Within r²SCAN+U, the Fe7Ti5O18 (001) surface [P1] (on: anion) is found to have an adsorption energy of H on an anion of -1.00 eV.

He in an interstitial position in NiRhAs [Pnma] was studied in r²SCAN, where its binding energy of one added He atom equals -3.88 eV, its volume that one added He atom takes up equals 10.4 Å³ and its change of the cell's net moment with one He atom added equals 0.00 μB.

PrCu4Ag [F-43m] was studied in r²SCAN, where its formation energy equals -0.2 eV/atom.

Zn3Sb2O8 [C2/c] was studied in HSE, where its calculated band gap equals 3.4 eV.

Within r²SCAN+rVV10, TiTa4Nb4 [I4/mmm] is found to have a density of 11.88 g/cm³, an energy above competing phases of 27 meV/atom, a cohesive energy of 7.24 eV/atom and a states at Fermi level of 1.31 per eV per atom.

Within HSE, CsCuMgS2 [Cmme] is found to have a calculated band gap of 3.4 eV.

Within r²SCAN, Fe in dilute solid solution in Hf3Ge2 [P4/mbm] is found to have a heat of solution of Fe on Hf's site of 0.91 eV, a heat of solution of Fe on Hf's site at saturation of 1.05 eV, a change of volume by one atom of Fe on Hf's site of -7.5 Å³ and a binding energy of Fe on Hf's site with a vacancy of 0.43 eV.

A neutral vacant S site in TlScS2 [P63/mmc] was studied in r²SCAN, where its change of the net moment by a vacancy equals 0.00 μB.

La2AlSb4 [P-4m2] was studied in r²SCAN+rVV10, where its density equals 6.40 g/cm³, its energy above competing phases equals 31 meV/atom, its cohesive energy equals 4.26 eV/atom and its states at Fermi level equals 0.26 per eV per atom.

Within r²SCAN, the HfMoZn4 (331) surface [F-43m] is found to have a surface energy of 2.0 J/m2.

Within HSE, LiSnF5 [C2/c] is found to have a calculated least direct gap of 7.26 eV.

A Nb atom occupying a W lattice site in WMoO6 [Amm2] was studied in r²SCAN, against HSE06's band edges, where its defect's donor level, below the conduction-band bottom equals 1.63 eV, its defect's acceptor level, above the valence-band top equals 1.10 eV and its defect's deepest level, from the nearer band edge equals 1.10 eV.

the FeNi4 (121) surface [I4/m] was studied in r²SCAN, where its adsorption energy of F by r2SCAN equals -0.694 eV.

Within r²SCAN, Ti5S8 [C2/m] is found to have an elongation of the equilibrium shape of 1.3, a flatness of the equilibrium shape of 1.1, a share of the equilibrium shape on its main form of face of 70 %, a mean surface energy of the equilibrium shape of 0.457 J/m², a formation energy of a 5 nm particle of -1.531 eV per atom and a sphericity of the equilibrium shape of 0.83.

Within r²SCAN+rVV10, BaIn [P63/mmc] (remark: the magnetic order is undecided) is found to have a magnetic moment of 0.0 μB/atom.

AgCuCdSiS4 [I-4] was studied in an optimally tuned hybrid (PBE-based), where its tuned share of exact exchange at short range equals 28.3 % and its spread of the Wannier function that it's tuned on equals 2.15 Å².

Within the study of a defect (r²SCAN, against HSE06's band edges), interstitial S in orthorhombic Y2W3O12 [Pbcn] is found to have a defect's formation energy in mid-gap, under the growth that favours it of 1.79 eV and an interstitial's formation energy in mid-gap, from its element of 1.79 eV.

Within HSE, Ti8V15O52(PO4) [R3] is found to have a calculated band gap of 3.5 eV.

Within r²SCAN, Y2BiO2 [I4/mmm] (face: (1 0 0)) is found to have a surface energy of the lowest termination of (100) of 0.84 J/m² and a work function of the lowest termination of (100) of 3.51 eV.

the TiTa2Se4 (20-1) surface [C2/m] was studied in r²SCAN, where its work function equals 4.4 eV.

Ba3SeO6 [C2/m] was studied in HSE, where its calculated least direct gap equals 4.75 eV, its calculated band gap with spin-orbit coupling equals 4.63 eV, its density equals 6.21 g/cm³ and its energy above competing phases equals 26 meV/atom.

the zirconium ditelluride (0001) surface [P-3m1] was studied in vdW-DF3-opt2, where its work function equals 5.1 eV.

Within r²SCAN, KYSiS4 [P21] is found to have an electrons' distance to the next band at their edge of 0.50 eV, a holes' least distance to the next band, among the states near their edge of 0.01 eV, a hole mass in the lightest direction of 1.01 mₑ, a hole mass in the heaviest direction of 9.20 mₑ, a distance from the holes' edge to the other spin's of 0.00 eV and a holes' distance to the next band at their edge of 0.19 eV.

LiNpSb2 [P4/nmm] was studied in r²SCAN+rVV10, where its formation energy equals -0.8 eV/atom.